[transition-state theory on r2SCAN+rVV10] amorphous SiO2 with 4.1 OH per nm², Mo(CO)6 adsorbed on a full inhibitor layer of butylphosphonic acid (bound by BuPO3H2 + OH* → PC4H10O3* + H2O; 3.4 per nm²), 1.45 nm² cell, gas at 10 Pa (remark: not checked against measurements; one patch of a glass that a learned potential made; the slab has a lower form; with estimated vibrations): log10 θ_mol,eq (fractional, non-reactive) at 250 °C = -6.5